According to RPBE//r2SCAN+rVV10, the ligand transfer F* + Hacac → acac* + HF, which hands acac to the added Zr atom (originally bonded to 6 F) on β-ZrF4(100) with one extra ZrF4 unit (1.54 nm² surface cell) (remark: r2SCAN+rVV10 missed its lab check on barriers; a higher saddle may lie on the way; a lower path may exist; a surface atom is also pulled from its site; the barrier may be largely the molecule's release from another site; the saddle may be that of another motion) has an activation barrier relative to the adsorbed state of -0.31 eV, a transition-state energy relative to the separated reactants of -0.10 eV, a reverse barrier from the adsorbed products of 0.30 eV and an overall barrier height with desorption, max(Ej − Ei) for state j after state i of 0.21 eV.
According to RPBE//r2SCAN+rVV10, the etch step *CuCl + *Cl → CuCl2(g) (the Cu is an adatom, and takes Cl from the terrace) on Cu(111) with 1.1 Cl per nm² on its terrace (0.88 nm² cell) (remark: not checked against measurements; a higher saddle may lie on the way; the saddle may be that of another motion) has a forward activation energy of 0.20 eV and a reverse barrier from the adsorbed products of 0.47 eV.